We ran PBEsol on SnGe2O6 in P1, triclinic (ordering with P1 symmetry, 67% of pairs unlike) (remark: doubtful: it includes the strain energy of another functional's geometry) and found that its E − E(C2 order, 67% unlike pairs) is -0.133 meV atom⁻¹.
We ran r2SCAN on HfZrS2Se2 in P1, triclinic (ordering with P1 symmetry, 67% of pairs unlike) and found that its E − E(C2 order, 67% unlike pairs) is 0.244 meV atom⁻¹.
We ran HSEsol on selenium disulfide in C2, monoclinic (ordering with P1 symmetry, 67% of pairs unlike) (remark: doubtful: it includes the strain energy of another functional's geometry) and found that its E − E(C2 order, 67% unlike pairs) is -0.055 meV atom⁻¹.